According to transition-state theory on HSE06-D3(BJ)//r²SCAN+rVV10, the reaction O-H* + ZrCl4 → O-ZrCl3* + HCl at a full inhibitor layer of (dimethylamino)trimethylsilane (bound by SiMe3(NMe2) + H* → SiC3H9* + C2H7N; 2.5 per nm²) on amorphous HfO<sub>2</sub> surface bearing 6.7 OH groups per nm² (supercell area 1.19 nm², p<sub>gas</sub> = 10 Pa) (remark: not checked against measurements; one patch of a glass that a learned potential made; with estimated vibrations) has a log10 of the net turnover frequency in s⁻¹ at 150 °C, neglecting competing reactions of 1.8, a log10 of the net turnover frequency in s⁻¹ at 250 °C, neglecting competing reactions of 3.1 and a log10 of the net turnover frequency in s⁻¹ at 350 °C, neglecting competing reactions of 2.4.